We ran r²SCAN+rVV10 on the reaction HfCl4 → HfCl3* + Cl* at a full inhibitor layer of tris(dimethylamino)(methyl)silane (bound by SiMe(NMe2)3 → SiC5H15N2* + C2H6N*; 1.3 per nm²) on clean W(110) (1.48 nm² supercell) (remark: not checked against measurements; a product has no bond to the surface, and might desorb; other bonds change too; the inhibitors move aside, over an unknown barrier) and found that its reaction energy (from the separated reactants to the adsorbed products) is -1.41 eV.
When the reaction 1/2 I2(g) → I(surface) on initially bare Cu(110), after adsorbing 2.8 I per nm² (0.72 nm² cell) is calculated with RPBE//r²SCAN+rVV10 (remark: r2SCAN+rVV10 missed its lab check), the mean reaction energy (from zero up to this coverage) is -1.44 eV and the mean reaction energy (from 1.4 per nm² up to this coverage) is -1.50 eV.
When an In atom (bonded to 5 O; 2.65 Å from the defect) at interstitial H (charge +1; as a hydroxyl; nearest metals Ga at 2.4 Å, In at 2.7 Å, In at 2.8 Å, Ga at 2.9 Å and Zn at 3.0 Å) in amorphous In-Ga-Zn-O (In:Ga:Zn = 2:1:1) is calculated with r²SCAN (remark: not checked against measurements; a learned potential made the glass; without the cell's charged background, about 0.2 eV higher per unit of positive charge; with the core hole its sign may differ), the initial-state In 1s binding-energy shift (relative to its element's mean in the defect-free film) is 0.12 eV and the initial-state In 1s binding-energy shift (relative to the same atom without the defect) is 0.33 eV.
When a C atom (in C2H5Zn; bonded to 3 H and C) of reacted ZnEt2 (split into C2H5Zn (on Ru) and C2H5 (on Ru)) on RuAl(110) (clean surface) (adsorbate coverage of 1.00 per nm²) is calculated with PBEsol ΔSCF on r²SCAN+rVV10 geometries (remark: its lab check passed, but had no case like this; other products may be lower; a charge-transfer final state, so the main line may lie higher), the core-level C 1s binding energy (from the Fermi level, calibrated to one measured line) is 284.40 eV.
We ran r²SCAN on an O atom (bonded to 2 In and 1 Ga; 3.61 Å from the defect) at an O vacancy holding one H (charge -1; as H on metal; the missing O was bonded to 1 Ga and 2 Zn; nearest metals Zn at 2.0 Å, Zn at 2.0 Å, Ga at 2.1 Å, In at 2.6 Å and Ga at 3.3 Å) in amorphous In-Ga-Zn-O (In:Ga:Zn = 5:1:3) (remark: such values missed their lab check; a learned potential made the glass; metals trap two of the electrons, and in HSE06 such forms are almost never as stable as charge +1) and found that its quadrupole coupling C_Q of ¹⁷O is 4.03 MHz and its field-gradient asymmetry η is 0.79.
We ran r²SCAN+rVV10//rev-vdW-DF2 on Mo(NH2)F6*-to-Mo(HF)(NH)F5* conversion on Mo/N-terminated beta-Mo2N(001) (remark: this method puts whole depositions too far uphill; may include the slab's own magnetism; a bond is so stretched that an adsorbate may be little more than its pieces) and found that its reaction energy (each species adsorbed separately) is 0.71 eV.
When the reaction O-H* + Hf(NMe2)4 → O-Hf(NMe2)3* + HNMe2 (Hf(NMe2)4 = tetrakis(dimethylamido)hafnium) at a full inhibitor layer of trimethoxy(propyl)silane (bound by Si(nPr)(OMe)3 + H* → SiC5H13O2* + CH4O; 2.5 per nm²) on amorphous HfO2 surface bearing 6.7 OH groups per nm² (1.19 nm² supercell) is calculated with ωB97M-V//r²SCAN+rVV10 (remark: not checked against measurements; an unconfirmed saddle; one patch of a glass that a learned potential made), the transition-state energy (relative to the separated reactants) is 1.56 eV, the activation barrier (from the adsorbed state) is 2.34 eV and the shift of the transition-state energy by the inhibitor (inhibited less uninhibited surface, each at its best site) is 3.68 eV.
We ran ωB97M-V//ωB97X-D3(BJ) on the gas-phase fragmentation [CoH2Cl]⁺ (rearranged structure) → Cl⁺ + CoH2 (remark: not checked against measurements) and found that its dissociation energy at 0 K is 8.33 eV.
We ran HSE06-D3(BJ)//r²SCAN+rVV10 on the reaction AsH* → As* + H* (decomposition of an adsorbed fragment; the group's H moves to a surface Ge atom that is two bonds from its site) bridging the two atoms of one dimer (Ge and Ge) on otherwise clean Si(001)-2×1, with its top layer of Ge (2.36 nm² supercell) (remark: r2SCAN+rVV10 missed its lab check on barriers) and found that its activation barrier is 1.31 eV and its reverse barrier is 1.02 eV.
We ran PBEsol ΔSCF on r²SCAN+rVV10 geometries on a Hf atom (bonded to 2 Cl and 10 C) of gaseous dichlorobis(cyclopentadienyl)hafnium (HfCp2Cl2) (free molecule) (remark: its lab check passed, but lacked some of these elements; its calibration, in a metal, may not carry over; less sure for a transition metal in a compound) and found that its core-level Hf 4f7/2 binding energy (from the vacuum level, calibrated to one measured line) is 21.95 eV.
We ran ωB97X-D3(BJ) on gaseous W(OH)⁺ (quintet, cation of: hydroxotungsten) and found that its harmonic wavenumber (mode 1 of 3 in ascending order) is 677 cm-1, its harmonic wavenumber (mode 2 of 3 in ascending order) is 831 cm-1 and its harmonic wavenumber (mode 3 of 3 in ascending order) is 3737 cm-1.
We ran harmonic transition-state theory on optB88-vdW//rev-vdW-DF2 on the MoSi2(10-11) surface reaction CH3CH2CH2CH2* → CH3CH2CH2CH* + H* (hexagonal crystal structure, Si-terminated slab) (remark: the same calculation in rev-vdW-DF2 missed its lab check on barriers) and found that its log10 of the forward rate constant in s⁻¹ (200 °C) is 5.0, its log10 of the forward rate constant in s⁻¹ (300 °C) is 6.3, its log10 of the forward rate constant in s⁻¹ (400 °C) is 7.3 and its log10 of the backward rate constant in s⁻¹ (300 °C, per site at unit coverages) is 5.4.
We ran r²SCAN+rVV10 on hydroxylated rutile SnO2(110), with 4.7 terminal OH and 4.7 bridging OH per nm², after adsorbing 1.6 HF per nm² (1.29 nm² surface cell) (remark: sensitive to the slab's thickness) and found that its highest occupied level of the slab's upper half (relative to vacuum) is -7.40 eV and its lowest unoccupied level of the slab's upper half (relative to vacuum) is -5.12 eV.
When the gas-phase ligand exchange Si(OCH3)4 + BH3 → SiH(OCH3)3 + BH2OCH3 is calculated with CCSD(T)//ωB97X-D3(BJ) (remark: not checked against measurements), the reaction enthalpy at 298 K is -30.5 kJ/mol.
When a pair made of a substitutional indium impurity and a lattice vacancy in hexagonal close-packed titanium (at the global minimum of its migration energy profile) is calculated with RPBE (remark: a rival form or path lies close; the same calculation in PBEsol missed its lab check), the relaxation volume is -2.0 Å³.
We ran RPBE on rescaled rev-vdW-DF2 geometries on a single arsenic solute atom on a substitutional site 3.7 Å below the (100) surface of rhodium (remark: the same calculation in rev-vdW-DF2 missed its lab check on pure metals) and found that its substitution energy (As taken from gaseous AsH3 minus 3/2 H2, Rh returned to solid Rh) is -0.37 eV.